Calculated properties

the reaction Mo(NH2)(CO)2* → Mo(NH)(CO)2* + H* on Mo/N-terminated β-Mo2N(001) / harmonic transition-state theory on optB88-vdW//rev-vdW-DF2 (remark: the same calculation in rev-vdW-DF2 missed its lab check on barriers; the surface itself rearranges) / base-10 logarithm of the forward reaction rate constant in s⁻¹ at 200 °C -6.2 / base-10 logarithm of the forward reaction rate constant in s⁻¹ at 300 °C -2.8 / base-10 logarithm of the forward reaction rate constant in s⁻¹ at 400 °C -0.5
the reaction TaCl5* + SiCl3* → TaCl4* + SiCl4* on Si-terminated TaSi2(10-12) / harmonic transition-state theory on r2SCAN+rVV10//rev-vdW-DF2 (remark: the same calculation in rev-vdW-DF2 missed its lab check on barriers; the surface itself rearranges; the barrier may be far too high, as the path may not begin at the reactant's lowest pose; further bonds break past the saddle) / lg(k_f/s⁻¹) at 200 °C, site-normalised, unit coverages -5.1 / lg(k_f/s⁻¹) at 300 °C, site-normalised, unit coverages -2.1 / lg(k_f/s⁻¹) at 400 °C, site-normalised, unit coverages 0.0 / log10 of the reverse rate coefficient in s⁻¹ per surface site at 300 °C, for unit coverages of the reacting species 1.9
reaction CH2CC* + O* → CHCC* + OH* on the Ru(10-11) surface / harmonic transition-state theory on RPBE//rev-vdW-DF2 / lg(k_f/s⁻¹) at 200 °C, site-normalised, unit coverages -4.3 / lg(k_f/s⁻¹) at 300 °C, site-normalised, unit coverages -1.2 / lg(k_f/s⁻¹) at 400 °C, site-normalised, unit coverages 1.0 / log10 of the reverse rate coefficient in s⁻¹ per surface site at 300 °C, for unit coverages of the reacting species 2.3
reaction Mo((CH3)3CN)2(N(CH3)2)2* → Mo(CH3C(CH2)(CH3)N)((CH3)3CN)(N(CH3)2)2* + H* on Mo(321) precovered with 5.4 Al per nm², surface cell area 1.67 nm² / harmonic transition-state theory on r2SCAN+rVV10//rev-vdW-DF2 (remark: the same calculation in rev-vdW-DF2 missed its lab check on clean surfaces' barriers; may be too fast, as any rise to the separated fragments isn't counted) / base-10 logarithm of the forward reaction rate constant in s⁻¹ at 200 °C 7.7 / base-10 logarithm of the forward reaction rate constant in s⁻¹ at 300 °C 8.9 / base-10 logarithm of the forward reaction rate constant in s⁻¹ at 400 °C 9.7 / log10 of the probability of reaction per surface impingement from the gas at 300 °C 0.0
the reaction CuCl* → Cu* + Cl* on Al-terminated θ-CuAl2(001) precovered with 2.7 Al per nm², 1.46 nm² cell / harmonic transition-state theory on RPBE//rev-vdW-DF2 (remark: the surface itself rearranges; an adsorbed state may be short-lived; the saddle has no imaginary mode on a rigid slab) / base-10 logarithm of the forward reaction rate constant in s⁻¹ at 200 °C 12.3 / base-10 logarithm of the forward reaction rate constant in s⁻¹ at 300 °C 12.3 / base-10 logarithm of the forward reaction rate constant in s⁻¹ at 400 °C 12.3
SiHOC(CF3)(CHC(CF3)(O))_ad → hfac_ad + SiH_ad at the rhodium (211) surface, hfac: hexafluoroacetylacetonate / harmonic transition-state theory on optB88-vdW//rev-vdW-DF2 (remark: the same calculation in rev-vdW-DF2 missed its lab check on barriers; a lower path, on which other bonds change too, may exist; the saddle is mainly another motion than the bond's breaking) / base-10 logarithm of the forward reaction rate constant in s⁻¹ at 200 °C 1.5 / base-10 logarithm of the forward reaction rate constant in s⁻¹ at 300 °C 3.4 / base-10 logarithm of the forward reaction rate constant in s⁻¹ at 400 °C 4.7 / log10 of the reverse rate coefficient in s⁻¹ per surface site at 300 °C, for unit coverages of the reacting species 0.5
reaction Si2H6* → 2 SiH3* on Si-terminated C54-TiSi2(111) precovered with 8.8 Si per nm², surface cell area 1.36 nm² / harmonic transition-state theory on r2SCAN+rVV10//rev-vdW-DF2 (remark: the same calculation in rev-vdW-DF2 missed its lab check on clean surfaces' barriers) / base-10 logarithm of the forward reaction rate constant in s⁻¹ at 200 °C 2.8 / base-10 logarithm of the forward reaction rate constant in s⁻¹ at 300 °C 4.4 / base-10 logarithm of the forward reaction rate constant in s⁻¹ at 400 °C 5.5 / log10 of the reverse rate coefficient in s⁻¹ per surface site at 300 °C, for unit coverages of the reacting species -4.5 / log10 of the probability of reaction per surface impingement from the gas at 300 °C -8.1
CF2O(ads) → CFO(ads) + F(ads) on the Co(0001) surface / harmonic transition-state theory on r2SCAN+rVV10//rev-vdW-DF2 (remark: the same calculation in rev-vdW-DF2 missed its lab check on barriers) / base-10 logarithm of the forward reaction rate constant in s⁻¹ at 200 °C 12.5 / base-10 logarithm of the forward reaction rate constant in s⁻¹ at 300 °C 12.6 / base-10 logarithm of the forward reaction rate constant in s⁻¹ at 400 °C 12.6 / log10 of the reverse rate coefficient in s⁻¹ per surface site at 300 °C, for unit coverages of the reacting species 0.4 / log10 of the probability of reaction per surface impingement from the gas at 300 °C -0.1
the reaction Al(N(CH3)2)3* + TiF4* → Al(N(CH3)2)3F* + TiF3* on Al-terminated Al3Ti(110) / harmonic transition-state theory on r2SCAN+rVV10//rev-vdW-DF2 (remark: the same calculation in rev-vdW-DF2 missed its lab check on barriers; only an estimate, as no saddle converged) / lg(k_f/s⁻¹) at 200 °C, site-normalised, unit coverages -2.2 / lg(k_f/s⁻¹) at 300 °C, site-normalised, unit coverages 0.5 / lg(k_f/s⁻¹) at 400 °C, site-normalised, unit coverages 2.5
dissociation of adsorbed CHNH into adsorbed HCN and an adsorbed H atom on Si-terminated IrSi(011) (axes b < a < c) / harmonic transition-state theory on RPBE//rev-vdW-DF2 / base-10 logarithm of the forward reaction rate constant in s⁻¹ at 200 °C -3.3 / base-10 logarithm of the forward reaction rate constant in s⁻¹ at 300 °C -0.4 / base-10 logarithm of the forward reaction rate constant in s⁻¹ at 400 °C 1.6 / log10 of the reverse rate coefficient in s⁻¹ per surface site at 300 °C, for unit coverages of the reacting species 4.5
reaction SiH4* + Cl* → SiH3* + HCl* on Si-terminated tetragonal WSi2(112) / harmonic transition-state theory on rev-vdW-DF2 (remark: this method missed its lab check on barriers) / lg(k_f/s⁻¹) at 200 °C, site-normalised, unit coverages -3.5 / lg(k_f/s⁻¹) at 300 °C, site-normalised, unit coverages -0.9 / lg(k_f/s⁻¹) at 400 °C, site-normalised, unit coverages 0.9 / log10 of the reverse rate coefficient in s⁻¹ per surface site at 300 °C, for unit coverages of the reacting species 5.0
the reaction CH* → C* + H* on N-terminated ε-TaN(10-11) / harmonic transition-state theory on r2SCAN+rVV10//rev-vdW-DF2 (remark: the same calculation in rev-vdW-DF2 missed its lab check on barriers) / base-10 logarithm of the forward reaction rate constant in s⁻¹ at 200 °C -7.5 / base-10 logarithm of the forward reaction rate constant in s⁻¹ at 300 °C -3.9 / base-10 logarithm of the forward reaction rate constant in s⁻¹ at 400 °C -1.3 / log10 of the reverse rate coefficient in s⁻¹ per surface site at 300 °C, for unit coverages of the reacting species 1.2
HCl* + * → Cl* + H* on Si-terminated Mo3Si(110), with * a surface site / harmonic transition-state theory on RPBE//rev-vdW-DF2 (remark: the saddle is mainly another motion than the bond's breaking; the reactant is unbound in this method, so this means little) / base-10 logarithm of the forward reaction rate constant in s⁻¹ at 200 °C 13.0 / base-10 logarithm of the forward reaction rate constant in s⁻¹ at 300 °C 13.1 / base-10 logarithm of the forward reaction rate constant in s⁻¹ at 400 °C 13.1
the reaction Ti(N(CH3)2)2(NH)* + H* → Ti(N(CH3)2)(NH)* + HN(CH3)2* on N/Ti-terminated TiN(100) / harmonic transition-state theory on rev-vdW-DF2 (remark: this method missed its lab check on barriers; the saddle is only one stage's, and another may be higher; DFT didn't follow the whole path) / lg(k_f/s⁻¹) at 200 °C, site-normalised, unit coverages -3.7 / lg(k_f/s⁻¹) at 300 °C, site-normalised, unit coverages -0.6 / lg(k_f/s⁻¹) at 400 °C, site-normalised, unit coverages 1.6 / log10 of the reverse rate coefficient in s⁻¹ per surface site at 300 °C, for unit coverages of the reacting species 6.2
CNH* → NH* + C* on Ir(111) / harmonic transition-state theory on RPBE//rev-vdW-DF2 / base-10 logarithm of the forward reaction rate constant in s⁻¹ at 200 °C -12.0 / base-10 logarithm of the forward reaction rate constant in s⁻¹ at 300 °C -8.0 / base-10 logarithm of the forward reaction rate constant in s⁻¹ at 400 °C -5.2 / log10 of the reverse rate coefficient in s⁻¹ per surface site at 300 °C, for unit coverages of the reacting species -4.8
dissociation of adsorbed COOH into adsorbed CO2 and H on the Co/Si-terminated CoSi2(110) surface / harmonic transition-state theory on optB88-vdW//rev-vdW-DF2 (remark: the same calculation in rev-vdW-DF2 missed its lab check on barriers) / base-10 logarithm of the forward reaction rate constant in s⁻¹ at 200 °C 5.1 / base-10 logarithm of the forward reaction rate constant in s⁻¹ at 300 °C 6.5 / base-10 logarithm of the forward reaction rate constant in s⁻¹ at 400 °C 7.5 / log10 of the reverse rate coefficient in s⁻¹ per surface site at 300 °C, for unit coverages of the reacting species 5.4